{"formula": "InGaZnO₄ (amorphous, quench rate = 270 K/ps)", "case": "In atom (with a share of the trapped electrons; neighbours O at 2.07, 2.17 and 2.43 Å; nearest metal Zn at 2.87 Å; 2.94 Å from the defect) at an O vacancy holding one H (charge -1; as H on metal; the missing O was bonded to 1 In, 1 Ga and 2 Zn; nearest metals Ga at 1.9 Å, Zn at 2.4 Å, Zn at 2.5 Å, In at 2.9 Å and Ga at 3.4 Å)", "xc": "HSE06 ΔSCF on r2SCAN geometries", "remark": "not checked against measurements; a learned potential made the glass; it may ionize in a larger cell; metals trap two of the electrons, and in HSE06 such forms are almost never as stable as charge +1; without the cell's charged background, about 0.2 eV higher per unit of positive charge", "ΔBE(In 3d) relative to the In mean in the defect-free film [eV]": -0.75}